Simulation summary

Q: What does r2SCAN give for Fe2Pt3Al in Cmmm?
A: The DOS at the Fermi level (SOC included) is 0.43 per eV per atom and the cohesive energy Ec including the spin-orbit interaction is 5.27 eV/atom.

Task: estimate the r2SCAN result for La2IrZn2 in C2/m, no. 12.
Answer: DOS at the Fermi level (SOC included) 0.70 per eV per atom and cohesive energy Ec including the spin-orbit interaction 3.96 eV/atom

Task: estimate the r2SCAN+rVV10 result for Hg2TeSe in P-4m2, no. 115.
Answer: DOS at the Fermi level (SOC included) 0.00 per eV per atom

Task: estimate the r2SCAN result for Zr2Pd9Bi in P4/mmm, no. 123.
Answer: DOS at the Fermi level (SOC included) 0.26 per eV per atom